DFT results

gallium zinc oxide (amorphous, 1 Ga per 2 Zn), O atom (bonded to 1 Ga and 3 Zn; 2.62 Å from the defect) at interstitial H (charge -1; as H on metal; nearest metals Zn at 1.6 Å, Zn at 2.0 Å, Zn at 2.7 Å, Zn at 2.9 Å and Zn at 3.0 Å)
functional: r²SCAN
remark: not checked against measurements; a learned potential made the glass; usually not the lowest form at this charge; includes a lasting rearrangement of the glass; without the cell's charged background, about 0.2 eV higher per unit of positive charge; with the core hole its sign may differ
initial-state O 1s binding-energy shift (relative to its element's mean in the defect-free film): 0.45 eV
initial-state O 1s binding-energy shift (relative to the same atom without the defect): -0.13 eV

(101)-oriented alpha-cristobalite SiO2 with 4.9 Q3 Si-OH surface sites per nm², band of the rock of CH3 bonded to Si (mixed with the symmetric Si-C stretch of CH3 bonded to Si; Si-O stretch of O bonded to C and Si; the 2nd highest in wavenumber of 3 such; 2 modes per cell) at the reacting site after the step O-H* + SiMe3(OMe) → O-SiMe2(OMe)* + CH4, computational cell 1.6 nm² in area
functional: r2SCAN+rVV10
remark: such values missed their lab check in r2SCAN+rVV10; the product may have lower forms
harmonic wavenumber (intensity-weighted mean): 731 cm-1
harmonic wavenumber with D in place of H: 596 cm-1

reaction Ni(dmap)2* → Ni(dmap)* + dmap* on Ni/Si-terminated NiSi(111) precovered with 13.0 Si per nm², 1.54 nm² cell, dmap: 1-dimethylamino-2-propoxide
functional: rev-vdW-DF2
remark: this method puts whole depositions too far uphill; the surface itself rearranges; the search may have missed a lower arrangement of the layer
reaction energy (each species adsorbed separately): -3.52 eV

4H-SiC [P63mc], B on Si's site next to Ga on Si's site, in its lowest form at each charge
functional: r²SCAN
remark: the pair may not be bound; not checked against measurements
relaxation volume (charge -2, Fermi level at the valence band top): -1.6 Å³
relaxation volume (charge -2, Fermi level at the conduction band bottom): -2.3 Å³
slope of the formation energy with tensile biaxial strain in the (001) plane (charge -2, Fermi level at the valence band top): 108 meV/%
slope of the formation energy with tensile strain under uniaxial stress along [100] (charge -2, Fermi level at the valence band top, minimum over orientations): 38 meV/%
slope of the formation energy with tensile strain under uniaxial stress along [100] (charge -2, Fermi level at the valence band top, maximum over orientations): 49 meV/%

the gas-phase reaction Co(Me-amd)2 → Co(Me-amd)(CH3) + CH3NCNCH3, Me-amd: N,N'-dimethylacetamidinate
functional: transition-state theory on r2SCAN-D4//PBE0-D3(BJ) with Lindemann falloff
remark: the same calculation in ωB97M-V missed its lab check on main-group rates; the saddle lies below the separated products; a ground state's spin is unsure; a bond opens before this saddle, over an unknown barrier
log10 of an upper bound on the rate constant in s⁻¹ (300 °C, in 100 Pa of N2): -5.1

Ta-doped Rh(111)/bilayer graphene coincidence interface, one solute atom per 0.81 nm², matched at 13:16 surface cells, rotated by 13.9°, graphene strained by -1.6% and -1.6%
functional: RPBE+D4
remark: the same calculation in r2SCAN missed its lab check; an idealized interface, with no sites tried inside the graphene; its dispersion energy is unsure; its electronic state is unsure
Rice-Wang change in the work of separation per solute atom (negative if embrittling) (solute on the graphene fracture surface): 8.94 eV

reaction Rh(MeCp)(chd)* → Rh(chd)* + (MeCp)* on Rh(211) precovered with 7.9 O per nm², 1.78 nm² cell, chd: 1,3-cyclohexadiene
functional: optB88-vdW//rev-vdW-DF2
remark: the same calculation in rev-vdW-DF2 missed its lab check on clean surfaces' barriers; the layer rearranges into a higher form than its reference, and a lower one may exist; an adsorbate's ring lies on the surface, and has nearly left its metal
activation barrier from the adsorbed reactant: 0.16 eV

SiH3-SiH3/OH⁻ etch reaction (silicon cluster model, Si-Si bond breaking, aqueous), associative pathway, 6 additional explicit waters, etchant concentration 1 mol/L
functional: r2SCAN-D4/SMD//B3LYP-D4
remark: this method missed its lab check
Gibbs energy barrier at 25 °C (largest rise from the reactants or any minimum reached first): 53.1 kJ/mol
log10 of the Eyring rate per bond in s⁻¹ (25 °C, 1 mol/L of etchant): 3.5

individual Ni atom on the (100) surface of Mo
functional: transition-state theory on r2SCAN+rVV10 with PBEsol's prefactor
remark: this method missed its lab check on barriers; the slab's magnetism may be an artefact
rate per path of hopping in the easiest direction (25 °C): 2.2e-07 s⁻¹
rate per path of hopping in the easiest direction (100 °C): 0.0016 s⁻¹
rate per path of hopping in the easiest direction (250 °C): 41 s⁻¹
rate per path of hopping in the easiest direction (400 °C): 11000 s⁻¹

rearranged form of hydroxylated tetragonal SrTiO3(001), SrO-ended, with OH that bridge two Sr and lattice OH, after adsorbing 1.7 HCl per nm², reaction HCl(g) → HCl(surface, split or whole), 1.21 nm² cell
functional: rev-vdW-DF2//r2SCAN+rVV10
remark: not checked against measurements; a rebuilt layer, which a real surface needn't reach
mean reaction energy (from zero up to this coverage): -1.88 eV
mean reaction energy (from 0.8 per nm² up to this coverage): -1.86 eV

indium gallium oxide (amorphous, 1 In per 2 Ga), Ga atom (neighbours O at 1.81, 1.89 and 1.92 Å; H at 1.54 Å; nearest metal Ga at 2.93 Å; 1.54 Å from the defect) at an O vacancy with two H 3.5 and 4.1 Å away (charge 0; as two H on metals; the missing O was bonded to 1 In and 2 Ga; the metals nearest to the vacant site are Ga at 2.0 Å, In at 2.0 Å, Ga at 2.3 Å, In at 3.0 Å and In at 3.5 Å)
functional: r²SCAN
remark: not checked against measurements; a learned potential made the glass; with the core hole its sign may differ
initial-state Ga 1s binding-energy shift (relative to its element's mean in the defect-free film): 0.00 eV
initial-state Ga 1s binding-energy shift (relative to the same atom without the defect): -0.20 eV

gas-phase ligand-exchange reaction SnCl4 + SiH(CH3)3 → SnHCl3 + SiCl(CH3)3
functional: ωB97M-V//ωB97X-D3(BJ)
remark: not checked against measurements
activation enthalpy at 298 K (from separated reactants, singlet path): 108.2 kJ/mol

gallium zinc oxide (amorphous, 1 Ga per 1 Zn), Zn atom (bonded to 4 O at 1.88 to 2.11 Å), defect-free, melt-quenched sample 7
functional: LAK on r2SCAN geometries
remark: such values missed their lab check; a learned potential made the glass
quadrupole coupling C_Q of ⁶⁷Zn: 23.1 MHz

CoCl2(10-14) with an extra CoCl2 formula unit, ligand transfer Cl* + Hhfac → hfac* + HCl, which hands hfac to the added Co atom (originally bonded to 4 Cl), periodic surface cell, 1.49 nm² in area
functional: r2SCAN+rVV10
remark: this method missed its lab check on barriers; a higher saddle may lie on the way
activation barrier (from the adsorbed state): 0.64 eV
transition-state energy (relative to the separated reactants): -0.55 eV
reverse barrier (from the adsorbed products): 0.45 eV
overall barrier (largest rise from any state to a later one, desorption included): 0.64 eV

one Pb atom on free-standing monolayer 1H-MoSe2 with one Mo vacancy
functional: RPBE on r2SCAN+rVV10 geometries
remark: not checked against measurements; a trap on the path costs more to leave; leaving the opening costs more
barrier to pass through the sheet from where it lands: 1.13 eV

bulk ScF3 [Pm-3m], etch reaction ScF3(s) + 3 Hdmae(g) → Sc(dmae)3(g) + 3 HF(g) (dmae = 2-dimethylaminoethoxide)
functional: HSE06-D3(BJ)//r2SCAN+rVV10
remark: only r2SCAN+rVV10 has a lab check's verdict
overall reaction energy per atom removed: 3.64 eV

indium zinc oxide (amorphous, 1 In per 3 Zn), O atom (neighbours Zn at 1.90 Å (which has 4 O), Zn at 2.01 Å (4 O), Zn at 2.02 Å (4 O), In at 2.08 Å (5 O); 2.39 Å from the defect) at an O vacancy (charge +2; the missing O was bonded to 2 In and 2 Zn; nearest metals Zn at 2.1 Å, Zn at 2.5 Å, In at 2.5 Å, Zn at 2.9 Å and In at 2.9 Å), spectrum broadened by 1 eV, photon energies calibrated using the experimental ZnO peak
functional: LAK with a full core hole on r2SCAN geometries
remark: such values missed their lab check; a learned potential made the glass; includes a lasting rearrangement of the glass
onset of the O K-edge absorption (where the cross-section reaches 0.25 Mb): 531.78 eV
centroid of the O K-edge absorption (over 528 to 548 eV): 538.71 eV
peak energy of the O K-edge absorption (1st of 3 peaks): 533.1 eV
peak energy of the O K-edge absorption (2nd of 3 peaks): 538.0 eV
peak energy of the O K-edge absorption (3rd of 3 peaks): 543.3 eV

hexagonal La2O3, vacancy–Al complex (v_{O}–Al_{La}), charge 0, at a 4-fold site of O, C1 but nearly Cs symmetry, local vibrational mode: the 2nd highest of 2
functional: HSE06 at r2SCAN's lattice
remark: its lab check passed, but had no case like this; may lie within the host's longitudinal optical band
harmonic wavenumber: 574 cm-1

amorphous In-Ga-Zn-O (In:Ga:Zn = 2:1:2), O atom (bonded to 2 In and 1 Ga; 2.58 Å from the defect) at interstitial H (charge -1; as H on metal; nearest metals Zn at 1.6 Å, Ga at 1.8 Å, In at 2.8 Å, In at 3.1 Å and In at 3.3 Å)
functional: LAK on r2SCAN geometries
remark: such values missed their lab check; a learned potential made the glass; usually not the lowest form at this charge
quadrupole coupling C_Q of ¹⁷O: 5.18 MHz

α-Al2O3 [R-3c], Ca on Al's site next to a vacancy of O, in its lowest form at each charge
functional: HSE06
remark: the supercell may bias an open shell's anisotropy; not checked against measurements
change in formation energy at a hydrostatic volume change of -1.5% (charge 0): 212 meV
change in formation energy at a hydrostatic volume change of +1.5% (charge 0): -217 meV
change in formation energy at -2% biaxial strain in the (001) plane (charge 0): 529 meV
change in formation energy at +2% biaxial strain in the (001) plane (charge 0): -588 meV
change in formation energy at -1% strain under uniaxial stress along [100] in the most favourable orientation (charge 0): 69 meV
change in formation energy at +1% strain under uniaxial stress along [100] in the most favourable orientation (charge 0): -122 meV

Ga2O3 in the amorphous state, Ga atom (bonded to 5 O at 1.90 to 2.02 Å), defect-free, melt-quenched sample 7
functional: r2SCAN with semicore states
remark: such values missed their lab check; a learned potential made the glass
quadrupole coupling C_Q of ⁷¹Ga: 15.0 MHz

clean Co(0001), Mo atom (bonded to 8 C, and to 4 Co of the surface) of intact adsorbed Mo(C6H6)2, adsorbate coverage of 1.19 per nm²
functional: PBEsol ΔSCF on r2SCAN+rVV10 geometries
remark: its lab check passed, but had no case like this; partly dissociated, with a bond stretched by over 18%; its calibration, in a metal, may not carry over; about the mean of a spin-split line; less sure for a transition metal in a compound
core-level Mo 3d5/2 binding energy (from the Fermi level, calibrated to one measured line): 227.79 eV

Cu2Al3 [P-3m1], free-standing 0.61 nm thick (11-20) film, 3 atomic layers, 300 K, current along [1-100]
functional: r²SCAN
remark: not checked against measurements
ballistic conductance per width (Fermi level shifted by -0.2 eV): 6.34 G₀/nm
ballistic conductance per width (Fermi level shifted by -0.1 eV): 6.44 G₀/nm
ballistic conductance per width (Fermi level shifted by +0.1 eV): 5.58 G₀/nm
ballistic conductance per width (Fermi level shifted by +0.2 eV): 5.57 G₀/nm

hexagonal GeO2, Y–P complex (Y_{Ge}–P_{Ge}), charge +1, spin 1/2, about C1 symmetry, nucleus: Y with 6 O at 2.04 to 3.00 Å, part of the defect, 2.48 Å from the atom with the most spin
functional: PBEsol on HSE06 geometries
remark: a lower, rearranged state exists; the isotropic part lacks core polarization
isotropic ⁸⁹Y hyperfine coupling a: 5.95 MHz
axial ⁸⁹Y hyperfine coupling b (A∥ = a + 2b): 0.06 MHz

amorphous In-Ga-Zn oxide (In:Ga:Zn = 2:3:1), In atom (bonded to 5 O; to 4 O without the defect; 2.59 Å from the defect) at interstitial H (charge +1; as a hydroxyl; nearest metals Ga at 2.3 Å, Zn at 2.5 Å, In at 2.6 Å, Ga at 3.0 Å and In at 3.2 Å)
functional: r²SCAN
remark: not checked against measurements; a learned potential made the glass; without the cell's charged background, about 0.2 eV higher per unit of positive charge; with the core hole its sign may differ
initial-state In 1s binding-energy shift (relative to its element's mean in the defect-free film): 0.36 eV
initial-state In 1s binding-energy shift (relative to the same atom without the defect): 0.07 eV

an isolated pair of neutral Re and Ir atoms, lowest electronic state found, spin-unrestricted
functional: scalar-relativistic r2SCAN
net number of unpaired spins (0.45 Å apart): 2
net number of unpaired spins (0.5 Å apart): 2
net number of unpaired spins (0.6 Å apart): 2
net number of unpaired spins (0.7 Å apart): 6
net number of unpaired spins (0.8 Å apart): 6
net number of unpaired spins (0.9 Å apart): 4

amorphous In-Ga-Zn-O (In:Ga:Zn = 3:2:1), O atom (bonded to 3 In and 1 Ga; 3.53 Å from the defect) at interstitial H (charge -1; as a hydroxyl; nearest metals In at 2.5 Å, In at 2.6 Å, Ga at 2.6 Å, In at 2.6 Å and In at 2.8 Å)
functional: r²SCAN
remark: not checked against measurements; a learned potential made the glass; it may ionize in a larger cell; metals trap two of the electrons, and in HSE06 such forms are almost never as stable as charge +1; without the cell's charged background, about 0.2 eV higher per unit of positive charge; with the core hole its sign may differ
initial-state O 1s binding-energy shift (relative to its element's mean in the defect-free film): -0.15 eV
initial-state O 1s binding-energy shift (relative to the same atom without the defect): -0.15 eV

HfO2:La (Pca2₁, 6.25% cation-site substitution, 1.56% of O sites vacant for charge balance), biaxially strained (+1%) (111) film, single Hf30La2O63 SQS, coherent polarization reversal through the tetragonal structure
functional: PBEsol
remark: not checked against measurements
switching barrier: 70.5 meV per formula unit
energy of the reversed state relative to the start, with the dopants left in place: 37.5 meV per formula unit
spontaneous polarization (half the charge switched along c): 46.0 μC/cm²

heavily doped GaAs (F-43m) with 1.56% substitution of Ga by Hg ([Hg] = 3.4×10²⁰ cm⁻³), periodically repeated neutral dopants, lattice constants fixed at the undoped r2SCAN values, no SOC
functional: TASK on r2SCAN geometries
remark: the same calculation in HSE06 missed its lab check
calculated change in the band gap on doping (between the host-like band edges): -0.098 eV

near-interfacial silicon vacancy in a SiO2/Si0.75Ge0.25 heterostructure ((001) orientation, Si0.75Ge0.25 strained in plane to match silicon), located in Si0.75Ge0.25, interface 1 at a distance of 0.9 Å
functional: r²SCAN
remark: one site in one model; one charge is only metastable; the defect moves or rebonds away from this site; includes a wider rearrangement of the stack; its rebonding leaves an atom further out short of a bond; the same calculation in HSE06 missed its lab check
transition level above valence band of Si0.75Ge0.25 (-1/-2): 0.84 eV

(100) surface of β-ZrF4 with one ZrF4 unit added, reaction Zr(CO)* + 4 F* → ZrF4(CO)(g) at the added Zr atom (originally bonded to 6 F), periodic surface cell, 1.54 nm² in area
functional: r2SCAN+rVV10
remark: not checked against measurements
desorption energy of the etch product: 2.21 eV

H interstitial near the Si4O5N2–Si(001) interface, 1.3 Å into the Si from interface 1, bonded to 1 N at charge +1, bonded to 1 Si at charge -1
functional: HISS
remark: one site in one model; a metastable level in HSE06; its rebonding leaves an atom further out short of a bond; the same calculation in HSE06 missed its lab check
transition level above valence band of Si (0/-1): 0.90 eV